Simulation summary

When orthorhombic YSc3Pt2 (space group Pmc2_1, No. 26) is calculated with DFT (r2SCAN), the elastic modulus c44 is 18.7 GPa, the elastic modulus c55 is 34.2 GPa and the elastic modulus c66 is 28.9 GPa. When In5Ga2Bi2 (space group Cmce) is calculated with r2SCAN+rVV10, the occupied Ga 4p band center relative to the Fermi level is -3.77 eV, the Bi 6s electron count per atom (filled states) is 1.8, the occupied Bi 6s band center relative to the Fermi level is -10.77 eV, the Bi 6p electron count per atom (filled states) is 3.1 and the occupied Bi 6p band center relative to the Fermi level is -2.73 eV. We ran r2SCAN shifted to the HSE06 gap on CaAl2SiO6 (space group P2/c) and found that its refractive index in the long-wavelength limit is 1.69, its electronic dielectric constant is 2.85, its RI at 589 nm is 1.70, its Δn (long-wavelength limit) is 0.027, its refractive-index anisotropy at 589 nm is 0.028 and its Abbe number is 73. As measured, CaAl2SiO6 (clinopyroxene, C2/c) has a refractive index of 1.71 (at 589 nm, least principal value). When monoclinic MoS2Br12 (space group C2/m, No. 12) is calculated with r2SCAN+U+rVV10, the electron DOS effective mass is 9.9 m₀, the CB effective density of states at 300 K is 7.9e+20 cm^-3, the separation between the lowest conduction band and the next one of the same spin is 0.80 eV, the hole effective mass is 2.1 m₀, the m*_DOS,h is 1.9 m₀ and the 300 K effective density of valence-band states NV is 6.6e+19 cm^-3. We ran DFT (r2SCAN) on orthorhombic LaZnAl (space group Imma, No. 74) and found that its unsigned quadrupole coupling constant (QCC) of Zn is 4.52 MHz, its highest NQR transition frequency for Zn is 1.22 MHz, its principal EFG component Vzz at the Al site is 2.01 ×10²¹ V/m², its ηQ(Al) is 0.21, its unsigned quadrupole coupling constant (QCC) of Al is 7.13 MHz and its highest NQR transition frequency for Al is 2.12 MHz. We ran r2SCAN+U on Sr5Fe3F19 (space group Cc) and found that its electron DOS effective mass is 26 m₀, its CB effective density of states at 300 K is 3.3e+21 cm^-3, its separation between the lowest conduction band and the next one of the same spin is 0.02 eV, its m*_DOS,h is 17 m₀, its 300 K effective density of valence-band states NV is 1.8e+21 cm^-3 and its spacing between the uppermost valence band and the next one of like spin is 0.02 eV. When monoclinic YAg3Al (space group P2_1/m, No. 11) is calculated with DFT (r2SCAN), the Ag–Al nearest-neighbor distance is 2.62 Å and the Y–Ag nearest-neighbor distance is 3.03 Å. When trigonal Cu2TaF8 (space group P-3m1, No. 164) is calculated with r2SCAN+U, the Im ε_inter at ħω = 3 eV is 0.00 and the Im ε_inter at ħω = 5 eV is 0.29.